Simulation summary

InN (P63mc), I1 stacking fault on (0001), under 3% compressive strain along the plane's normal, counting the work against that constant stress
functional: r²SCAN
remark: not checked against measurements
fault energy per unit area: 58.9 mJ/m²

bare Rh(111), C atom (in CO; bonded to O, and to 3 Rh of the surface; one of 2 alike) of reacted Mo(CO)6 (split into C4MoO4 (on Rh) and 2 × CO (on Rh)), coverage 1.01 per nm²
functional: r²SCAN on r²SCAN+rVV10 geometries
remark: other products may be lower
Bader charge on C in the ground state: 0.77 e
final-state Bader charge of C, including the core-hole charge: 0.08 e
gain in QTAIM electron population of the adsorbate due to the core hole (exaggerates the charge transfer): 1.16

wurtzite aluminium nitride, Al-site P
functional: HSE06
remark: the host's gap may be too narrow
trap level Et − Ev (2+/0): 4.00 eV
trap depth Ec − Et (2+/0): 1.59 eV
trap level Et − Ev (0/2-): 4.71 eV
trap depth Ec − Et (0/2-): 0.89 eV

monoclinic hafnium dioxide (No. 14), Hf-site Ni, charge -1, spin 1/2, about C1 symmetry, nucleus: O with 2 Hf at 2.01 to 2.08 Å and 1 Ni at 2.14 Å, 2.14 Å from the atom with the most spin
functional: DD-PBE0 on HSE06 geometries
remark: the ground state is unsure
isotropic ¹⁷O hyperfine constant A_iso: -56.3 MHz
b(¹⁷O) in A∥ = a + 2b: -12.4 MHz
¹⁷O nuclear quadrupole coupling e²Qq/h: -2.36 MHz
Voronoi spin population of the atom: 0.072 electrons

MoO2F2 + SiH3 → MoO2F + SiH3F (abstraction, gas phase)
functional: r²SCAN-D4//ωB97X-D3(BJ)
remark: the same calculation in ωB97M-V missed its lab check on transition metals' reaction enthalpies
molar reaction enthalpy ΔrH at T = 298 K: -45.3 kJ/mol

α-aluminium oxide (No. 167), Al-site Y
functional: DD-RSH-CAM
remark: the carriers may be the host's own
ZPL position for electron capture by a center of charge +1: 8.29 eV
Franck-Condon shift dFC for capture of an electron by a center of charge +1: 1.88 eV
mean phonon energy of the q → q − 1 electron-capture transition with q = +1: 75 meV
lower limit on the Huang–Rhys factor for electron capture by a center of charge +1: 25.1
configuration-coordinate crossing-point barrier for electron capture by the +1 charge state: 5.45 eV
free-to-bound emission peak (radiative electron capture, initial q = +1): 6.40 eV

carborundum (SiC) (No. 216), C_Si at the (111) intrinsic stacking fault, defect charge of 0
functional: PBEsol on rescaled r²SCAN geometries (VASP)
remark: not checked against measurements
ΔE_seg (site adjacent to the fault plane, nearest position, negative = segregation favored): 0.013 eV
segregation energy at the lowest-energy site near the fault (negative = bound): -0.020 eV

gas-phase dissociation AsH(tBu)⁺ (rearranged) → As(tBu) + H⁺
functional: ωB97M-V//ωB97X-D3(BJ)
remark: not checked against measurements
D(0 K): 8.75 eV

gas-phase reaction VO(OEt)3 → VO(OEt)2 + OEt
functional: a collision-limit estimate on PBE0-D3(BJ)
remark: not checked against measurements
log10 of an upper bound on the high-pressure rate constant in s⁻¹ at 200 °C: -17.0
log10 of an upper bound on the high-pressure rate constant in s⁻¹ at 300 °C: -10.5
log10 of an upper bound on the high-pressure rate constant in s⁻¹ at 400 °C: -6.0

bare Ru(0001), reaction Ru(C6H6)(chd) → C12H13Ru* + H* (by C-H scission; Ru(C6H6)(chd) = (benzene)(1,3-cyclohexadiene)ruthenium) at a full inhibitor layer of acetic acid (bound by AcOH → C2H3O2* + ½ H2; 7.6 per nm²), less one molecule per cell,, 1.57 nm² cell, gas at 10 Pa
functional: transition-state theory on rev-vdW-DF2//r²SCAN+rVV10
remark: not checked against measurements; assumes that the H is carried off; with estimated vibrations
log10(r_net / s⁻¹) per site at 150 °C, competing reactions neglected: -24.9
log10(r_net / s⁻¹) per site at 250 °C, competing reactions neglected: -20.4
log10(r_net / s⁻¹) per site at 350 °C, competing reactions neglected: -17.3

Al in place of one Sc atom 0.2 Å below the Al/Sc-terminated Al3Sc(111) surface
functional: rev-vdW-DF2
remark: this method missed its lab check on pure metals
Al-for-Sc substitution energy vs. solid aluminum and scandium: 1.74 eV
segregation energy ΔE_seg referenced to a like site 4.9 Å beneath the surface (negative values favour this site): -0.90 eV

reaction H3PO4 + SiF3(OGe(OH)3) → SiF3(OP(O)(OH)2) + Ge(OH)4 in aqueous solution, 1 M undissociated species in pure water, implicit solvent only
functional: ωB97M-V/SMD//B3LYP-D4
remark: checked against only a few measurements
reaction free energy at 25 °C: 21.0 kJ/mol
reaction energy (electronic, no ZPE or thermal corrections): 22.5 kJ/mol